Simulation summary

According to RPBE, a single Zn adatom at a close-packed step of fcc Co(100) has a first-neighbour Co distance at the step foot of 2.54 angstrom, a q$_{Bader}$ at the step foot of 0.11 e and an absolute Hirshfeld spin magnetic moment at the base of the step of 0.08 Bohr magnetons.